Calculated properties

Task: estimate the rev-vdW-DF2 result for the H-transfer step from adsorbed HCOO to the Ru(10-11) surface, HCOO* → CO2* + H* (remark: not checked against measurements).
Answer: reaction energy (each species adsorbed separately) -0.07 eV

Q: What does RPBE//rev-vdW-DF2 give for MoO2Br2* + BH2* → MoO2Br* + BH2Br* on Mo(321) (remark: this method puts whole depositions too far uphill)?
A: The reaction energy (each species adsorbed separately) is 1.01 eV.